DFT results

Within MACE-MPA-0+D3(BJ) (machine-learned potential), SrSnTeO6 (P312) is found to have a heat of formation of -2.06 eV/atom.

Within PET-MAD-S 1.6 (machine-learned potential), Ba4Na4Se3SF4 (I4mm) is found to have a heat of formation of -2.66 eV/atom.

Within r²SCAN+SOC, Rh_Ir (q = 0) in Ir2RhGa4 intermetallic (I4/mmm) (28-atom cell, from the pure elements) (remark: doubtful: it includes the strain energy of another functional's geometry) is found to have a formation enthalpy of -0.60 eV.

The (100) surface of TiTaNb (I4mm) (8.2 Å film) was studied in PBEsol, where its DOS within ~0.2 eV of EF equals 1.280 states/eV per atom.

Within PBEsol, the (010) facet of magnesium mercury selenide (MgHgSe2) (Cm) (10.7 Å film) is found to have a calculated bandgap energy of 1.29 eV.

Within HSE12s, the (100) facet of Pd6Au2Ag intermetallic (C2/m) (8.4 Å film) is found to have a calculated bandgap energy of 0.00 eV.

The (010) surface of Ti5CrN6 (C2/m) (4.4 Å film) was studied in HSE06 (remark: not the ground state), where its calculated bandgap energy equals 0.00 eV.

Within r²SCAN+SOC, Ge_Si in silicon (Ia-3) (1 in 64) (remark: doubtful: it includes the strain energy of another functional's geometry) is found to have a ΔE_sub of 0.22 eV.

Zn_Al (q = 0) (site 2 of 3) in Ba2Ag3ZnAl4 intermetallic (P-4m2) (40-atom cell, from the pure elements) was studied in r²SCAN+SOC, where its formation enthalpy equals 0.18 eV.

Within r²SCAN, the (100) facet of Rh6CoPt2 intermetallic (C2/m) (21.6 Å film) is found to have a magnetization M of 0.63 μ_B/atom.

Pb_Bi in Bi2OS2 (Ibam) (1 in 12) was studied in PBEsol, where its a equals 6.870 Å, its b-axis lattice constant equals 10.91 Å, its unit-cell parameter c equals 5.658 Å, its average bond length at the dopant site (2 nearest neighbors) equals 2.469 Å and its lattice volume change on a per-atom basis equals -0.126 %.

Within MACE-MPA-0 (machine-learned potential), molybdenum tantalum niobium arsenide (Mo2TaNbAs6) (Cm) is found to have a GH of 71.37 GPa, an E_Hill of 179.7 GPa, a highest Gamma-point phonon wavenumber of the calculated cell of 262.1 cm⁻¹, an energy of mixing ΔE_mix (reference states: MoNbAs3 and MoTaAs3, both in space group C2/m) of 1.364 meV/atom, a νH of 0.259 and a longitudinal wave speed cL in a polycrystal of 5.137 km s⁻¹.

Within r²SCAN, IrAl3 intermetallic (P63/mmc) is found to have an a of 4.271 Å and a unit-cell parameter c of 7.744 Å. Measurements on IrAl3 (P63/mmc) find c = 7.756 Å (Na3As type).

Within PBEsol, the (100) surface of Ti2PdZn (I4/mmm) (5.8 Å film) is found to have a surface energy γ of 1.85 J/m^2.

Within rVV10, the (100) surface of Mg5Se4Te (I-4m2) (6.4 Å film) is found to have an ionization potential of 5.45 eV.

Na_Nb (12-fold site) in niobium telluride (Nb5Te4) (I4/m) (1 in 15) was studied in PBEsol, where its ΔE_sub equals 2.17 eV.

Within HSE06+D3(BJ), V_S (q = 0) in H3SBr (R3m) (35-atom cell, from the pure elements) (remark: doubtful: it includes the strain energy of another functional's geometry) is found to have a formation enthalpy of 1.44 eV.

Li10Ga2SeS7 (Pm) (far pair) was studied in HSE06, where its calculated max. energy gap near EF equals 3.795 eV, its calculated E_LUMO − E_HOMO equals 3.795 eV and its defect–defect interaction energy (negative if attractive) equals -0.009 eV.

Within r²SCAN+SOC, the (100) surface of Y4ScS4 (I4/m) (8.4 Å film) is found to have an electron work function of 2.35 eV.

Within r²SCAN, Si_In in strontium indium chromium oxide (Sr3InCrO6) (R-3c) (1 in 4) (remark: not the ground state) is found to have a ΔE_sub of 0.59 eV.

The (110) facet of MgHfPtZn intermetallic (F-43m) (9.1 Å film) was studied in LDA, where its electron work function equals 4.34 eV.

Within BEEF-vdW, a neutral Nb-on-Fe antisite in NbFe2Pd (P4/mmm) (32-atom cell, from the pure elements) (remark: doubtful: it includes the strain energy of another functional's geometry) is found to have a formation enthalpy of 1.09 eV.

Within r²SCAN, Cd5ZnS5Te (Cm) is found to have an a of 15.46 Å, a b-axis lattice constant of 4.172 Å, a unit-cell parameter c of 9.945 Å and a lattice angle β of the conventional cell of 105.4 deg.

Within HSE06, GeSeTe (I212121) is found to have a median optical excitation energy of 4.312 eV.